Crystal, Symmetry, Case, Functional, Remark, Result
In3Ga3Se4Te2, Cm, "sheet, 2 layers", DFT-LDA, -, hole mass (harmonic mean over directions) 2.054 m_e
monoclinic Pb2SrCaTe4, P2/m, -, TM, -, hole mass (harmonic mean over directions) 0.324 m_e
monoclinic Ba2Cu3AgO4, C2/m, -, r2SCAN meta-GGA, -, hole mass (harmonic mean over directions) 1.052 m_e; median energy of the optical transitions 5.338 eV; energy of mixing from BaCu2O2 and BaAg2O2 in the I41/amd structure -3.380 meV/atom
monoclinic TeSe2O6, P2_1/c, -, mBEEF, -, hole mass (harmonic mean over directions) 0.465 m_e; median energy of the optical transitions 5.668 eV
triclinic HgVO3, P-1, -, HSE06+D3(BJ), doubtful, hole mass (harmonic mean over directions) 0.832 m_e
monoclinic CaBiSbO4, C2/m, -, mBJ, -, hole mass (harmonic mean over directions) 2.574 m_e
InAlSe3, R3m, -, r²SCAN+D3(BJ), -, hole mass (harmonic mean over directions) 0.821 m_e; shear modulus (Hill average) 19.38 GPa; Young's modulus (Hill average) 49.52 GPa; elastic constant C11 100.4 GPa; elastic constant C12 32.94 GPa
rhombohedral SbSeCl, R-3m, "two-dimensional crystal, 2 monolayers", r²SCAN+D4, -, hole mass (harmonic mean over directions) 1.022 m_e
BaCuO4, P-1, -, LDA+U, doubtful, hole mass (harmonic mean over directions) 2.395 m_e
tetragonal Na2AgAsS4, I-4, -, TASK, -, hole mass (harmonic mean over directions) 1.239 m_e
monoclinic TeSe2, C2/m, "two-dimensional crystal, 2 monolayers", rVV10, doubtful, hole mass (harmonic mean over directions) 0.422 m_e
tetragonal K2Li3AgV2O8, P-4, -, HSE06 hybrid DFT, doubtful, hole mass (harmonic mean over directions) 5.185 m_e
monoclinic Rb2Se5, C2/m, -, DFT (PBEsol), -, hole mass (harmonic mean over directions) 0.468 m_e; shear modulus (Hill average) 10.48 GPa; Young's modulus (Hill average) 26.43 GPa; Poisson's ratio (Hill average) 0.261; longitudinal speed of sound in a polycrystal 2.683 km/s
tetragonal Au2AsPO8, P-4, -, DFT (PBEsol), -, hole mass (harmonic mean over directions) 2.856 m_e; shear modulus (Hill average) 37.81 GPa; Young's modulus (Hill average) 92.53 GPa; highest zone-centre vibration of the computed cell 989.0 cm⁻¹; energy of mixing from AuAsO4 and AuPO4 in the I-4 structure 7.153 meV/atom; Poisson's ratio (Hill average) 0.224
rhombohedral CsRb3Sc4S8, R3m, -, r2SCAN meta-GGA, doubtful, hole mass (harmonic mean over directions) 0.592 m_e
monoclinic Li4ZrTiO6, C2, -, vdW-DF-cx, doubtful, hole mass (harmonic mean over directions) 1.425 m_e